DFT results

Q: What does DFT (r2SCAN) give for Ti4ON [Cmmm]?
A: The ΔHf is -1.70 eV atom⁻¹.

Task: estimate the DFT (r2SCAN) result for tetragonal Mg2CdZnS4 [I-42m].
Answer: ΔHf -1.27 eV atom⁻¹

Q: What does DFT (r2SCAN) give for orthorhombic TbReB4 [Pbam]?
A: The ΔHf is -0.65 eV atom⁻¹.

Task: estimate the DFT (r2SCAN) result for orthorhombic Zr2CrFe3 [Amm2].
Answer: ΔHf -0.09 eV atom⁻¹

Task: estimate the r²SCAN+rVV10 result for cubic ScRu2Sb [Fm-3m].
Answer: ΔHf -0.67 eV atom⁻¹

Q: What does DFT (r2SCAN) give for monoclinic Cr3Ir7 [C2/m] (non-spin-polarized)?
A: The ΔHf is -0.09 eV atom⁻¹.

Task: estimate the DFT (r2SCAN) result for orthorhombic LaUO4 [Fddd].
Answer: ΔHf -3.73 eV atom⁻¹

Q: What does r²SCAN+rVV10 give for rhombohedral Eu7Er8YTe16 [R-3m]?
A: The ΔHf is -1.70 eV atom⁻¹.

Task: estimate the DFT (r2SCAN) result for tetragonal Tm3Mg2Al [P4/mmm].
Answer: ΔHf -0.21 eV atom⁻¹

Q: What does r²SCAN+rVV10 give for hexagonal Sr2NiCu [P6_3/mmc]?
A: The ΔHf is -0.01 eV atom⁻¹.

Task: estimate the r²SCAN+rVV10 result for tetragonal Hf4AlP [I422].
Answer: ΔHf -0.77 eV atom⁻¹

Q: What does r²SCAN+rVV10 give for tetragonal CsNbN2 [I-42d]?
A: The ΔHf is -1.06 eV atom⁻¹.